Computed values

Calculations on CuHfGeAs (P4/nmm) with r²SCAN yield a principal plasma energy ratio ħω_p,mid/ħω_p,max of 1, a flat-surface solar absorptance of 48 %, a visible light transmittance of a film 10 nm thick of 24 %, a negative of the ratio of the real to the imaginary part of the permittivity at 633 nm of 0.00, a spectral reflectance at 633 nm of 46 % and a difference in %R between polarizations (λ = 633 nm) of 4 points.
With r²SCAN, we obtain for Ta3Tm2Si4 (P2_1/c) a principal plasma energy ratio ħω_p,mid/ħω_p,max of 0.95, a flat-surface solar absorptance of 48 %, a visible light transmittance of a film 200 nm thick of 0.00 %, a negative of the ratio of the real to the imaginary part of the permittivity at 555 nm of 0.00, a spectral reflectance at 555 nm of 47 % and a difference in %R between polarizations (λ = 555 nm) of 2 points.
With r2SCAN+rVV10, we obtain for Al2TbGe2 (P-3m1) a principal plasma energy ratio ħω_p,mid/ħω_p,max of 1, a flat-surface solar absorptance of 48 %, a visible light transmittance of a film 10 nm thick of 28 %, a negative of the ratio of the real to the imaginary part of the permittivity at 633 nm of 0.00, a spectral reflectance at 633 nm of 43 % and a difference in %R between polarizations (λ = 633 nm) of 0 points.
With r²SCAN, we obtain for MoNbTa2Te8 (Imm2) a principal plasma energy ratio ħω_p,mid/ħω_p,max of 0.74, a flat-surface solar absorptance of 62 %, a negative of the ratio of the real to the imaginary part of the permittivity at 1550 nm of 0.00, a spectral reflectance at 1550 nm of 32 % and a difference in %R between polarizations (λ = 1550 nm) of 30 points.